Computed values

ReTiS4, isolated sheet | PBE | mean density of states in a window of roughly ±0.2 eV centred on EF: 0.305 states/eV per atom
ZnPtZr4 in C2/m, -1% biaxial strain parallel to (001) | PW91 | mean density of states in a window of roughly ±0.2 eV centred on EF: 0.690 states/eV per atom | elastic strain energy: 2.588 meV atom⁻¹ | half-trace of the in-plane stress tensor (compression negative): -2.115 GPa